When PbCdS2 (space group R3m, no. 160) is calculated with DFT (LDA), the theoretical smallest direct gap is 1.670 eV.
We ran DFT-PBEsol on Sc4In3N7 (space group R-3m, no. 166) (ordered, space group R-3m, 14% unlike pairs) (remark: doubtful: it includes the strain energy of another functional's geometry) and found that its energy of formation is -1.12 eV per atom.